Simulation summary

AsIrP (space group P21/c) by DFT (r2SCAN) => mean electron mass 0.89 electron masses
F6MnTl2V (space group Fm-3m) by r²SCAN+U => nearest neighbours (V–F) 2.09 Å, nearest neighbours (Mn–F) 2.12 Å, nearest neighbours (Tl–F) 2.98 Å